Compound & Symmetry & Case & Functional & Remark & Result \\
\hline
MnFe2Ni3 & C2/m & (100) surface, 11.1 Å film & SOGGA & - & average DOS within approximately ±0.2 eV of the Fermi level 1.205 states/eV per atom; spin polarization around the Fermi energy -58.09 %; maximum local spin moment 3.209 μ_B \\
B19 TiAu & - & (100) facet, 13.8 Å film & PET-OMat-S (machine-learned potential) & - & surface energy 1.42 J/m² \\
As1 In1 S3 & - & two-dimensional (2D) nanosheet & HSEsol & - & calculated maximum bandgap in the neighbourhood of the Fermi energy 1.605 eV; calculated energy gap between occupied and unoccupied states 1.605 eV \\
Hf3Nb2C3N2 & - & (110) film, about 9 Å thick (on the ordered crystal's own axes), with Si for the outermost C & HSE06 & - & calculated electronic band gap 0.00 eV \\
barium niobium oxide BaNb5O8 & P4/m, tetragonal & neutral Nb self-interstitial, 28-atom cell & r²SCAN+D3(BJ)-ATM & - & average DOS within approximately ±0.4 eV of the Fermi level 0.237 states/eV per atom \\
VNICl3 & - & S substituting for Cl (site 3 of 3) in a sheet, 8.33% S & r2SCAN & - & total spin magnetic moment of the cell 1 μ_B; maximum local spin moment 0.421 μ_B \\
L12 Ni3Al & - & Ge-for-Ni substitution, 1 in 24 & SevenNet-0 (machine-learned potential) & - & substitutional energy -0.42 eV \\
As5 Ga8 Sb3 & Pmm2, orthorhombic & Ge-for-As substitution (site 1 of 4), 1 in 10 & HSE06 & doubtful: it includes the strain energy of another functional's geometry & substitutional energy 1.38 eV \\
VCo4Al5 & P4/mmm & - & r2SCAN & - & cell parameter a 2.802 Å; lattice parameter c 15.06 Å \\
Ga1 In5 P4 Sb2 & Cm, monoclinic & - & r2SCAN & - & E_form -0.28 eV atom⁻¹ \\
AlB2-type MnB2 & - & Cd-for-Mn substitution, 1 in 8 & PBEsol+SOC & - & average DOS within approximately ±0.4 eV of the Fermi level 0.342 states/eV per atom; total spin magnetic moment of the cell 3.488 μ_B; maximum local spin moment 2.750 μ_B; magnitude of the largest atomic orbital magnetic moment 0.011 μ_B \\
silver telluride Ag2Te3 & Immm, orthorhombic & (001) facet, 5.0 Å film & HSE06 & - & E_vac − E_F 5.56 eV \\